{"formula": "PbPdBr6", "sg": "C2/c", "xc": "r2SCAN", "Eg (r2SCAN, no SOC) [eV]": 1.13}